Simulation summary

Al3As2Sb (space group P3m1) (+1% (0001) biaxial strain) was studied in MS2, where its energy difference ΔE with respect to the unstrained lattice equals 2.246 meV atom⁻¹ and its half-trace of the in-plane stress tensor (compression negative) equals 1.454 GPa.